Q: What does r2SCAN give for rhodium aluminide (RhAl) (Pm$\bar{3}$m) (spin polarisation off)?
A: The average volume per atom is 13.5 Å3/atom.

Task: estimate the r2SCAN result for Zr$_{2}$Ta$_{3}$C$_{3}$N (P3m1).
Answer: ΔH$_{f}$ -1.07 eV per atom

Task: estimate the r²SCAN+rVV10 result for a (001) slab of natroxalate (disodium oxalate).
Answer: surface formation energy 0.41 J/m^2

Task: estimate the HSE06 result for Sn$_{2}$GeSi (I$\bar{4}$2d).
Answer: calculated E$_{gap}$ 0.59 eV

Q: What does r2SCAN give for NaSrCaSiO$_{4}$F (Fmmm)?
A: The ΔH$_{f}$ is -3.24 eV per atom.

Q: What does r²SCAN+rVV10 give for Mg$_{10}$Cd$_{4}$SnTe$_{16}$ (Imm2)?
A: The compression modulus is 35 GPa.

Task: estimate the r2SCAN result for Y$_{2}$Hf$_{2}$Pb$_{2}$C$_{3}$(0001) (P$\bar{3}$m1).
Answer: surface formation energy 0.43 J/m^2

Task: estimate the r²SCAN+rVV10 result for CsNO3 (P31).
Answer: magnetization M 0.00 Bohr magnetons per atom

Task: estimate the r2SCAN result for minrecordite CaZn(CO$_{3}$)$_{2}$(10$\bar{1}$4).
Answer: surface formation energy 0.49 J/m^2

Q: What does r2SCAN give for the (100) facet of Re3TcGa2Al2Si4 (P4mm) (remark: may be polar)?
A: The surface formation energy is 2.21 J/m^2.

Q: What does r2SCAN give for Ba$_{3}$Ni$_{2}$O$_{6}$ (I4/mmm) (remark: the magnetic order is undecided)?
A: The magnetization M is 0.00 Bohr magnetons per atom.

Task: estimate the r²SCAN+rVV10 result for Cs$_{2}$LiAlAsP(100) (P$\bar{1}$).
Answer: semilocal electron affinity χ = E$_{vac}$ − E$_{C}$ 1.24 eV and E$_{vac}$ − E$_{VBM}$ (semilocal DFT) 3.14 eV